Task: estimate the r²SCAN result for Y8CoGa3 (space group P63mc).
Answer: mean Bader basin volume (Y) 19.4 Å³, mean Bader basin volume (Co) 34.8 Å³ and mean Bader basin volume (Ga) 38.3 Å³

Q: What does r²SCAN give for orthorhombic Mg5InGa6 (space group Immm)?
A: The mean Bader basin volume (Mg) is 6.8 Å³, the mean Bader basin volume (In) is 25.4 Å³ and the mean Bader basin volume (Ga) is 28.1 Å³.

Q: What does r²SCAN give for tetragonal NaBiMoO4(SO4) (space group I-4)?
A: The mean Bader basin volume (Na) is 8.5 Å³, the mean Bader basin volume (Bi) is 16.8 Å³, the mean Bader basin volume (Mo) is 9.9 Å³, the mean Bader basin volume (S) is 3.3 Å³ and the mean Bader basin volume (O) is 14.1 Å³.

Task: estimate the r²SCAN result for hexagonal Cu6GaSn (space group P-6m2).
Answer: mean Bader basin volume (Cu) 12.3 Å³, mean Bader basin volume (Ga) 13.9 Å³ and mean Bader basin volume (Sn) 17.1 Å³

Q: What does r²SCAN give for rhombohedral YScPd4Sn2 (space group R-3m)?
A: The mean Bader basin volume (Y) is 14.4 Å³, the mean Bader basin volume (Sc) is 10.4 Å³, the mean Bader basin volume (Pd) is 20.6 Å³ and the mean Bader basin volume (Sn) is 20.5 Å³.

Q: What does r2SCAN+rVV10 give for C10H18Cl4CoN2O2 (space group P-1)?
A: The mean Bader basin volume (N) is 9.3 Å³, the mean Bader basin volume (H) is 4.7 Å³, the mean Bader basin volume (Co) is 12.5 Å³, the mean Bader basin volume (C) is 9.6 Å³, the mean Bader basin volume (O) is 17.1 Å³ and the mean Bader basin volume (Cl) is 32.4 Å³.

Q: What does r²SCAN give for tetragonal La2InGa2 (space group P4/mbm)?
A: The mean Bader basin volume (La) is 24.9 Å³, the mean Bader basin volume (In) is 31.7 Å³ and the mean Bader basin volume (Ga) is 25.5 Å³.

Q: What does r2SCAN+U give for monoclinic SrAg2NiF6 (space group P21/c)?
A: The mean Bader basin volume (Ag) is 19.2 Å³, the mean Bader basin volume (Sr) is 16.3 Å³, the mean Bader basin volume (Ni) is 8.7 Å³ and the mean Bader basin volume (F) is 13.4 Å³.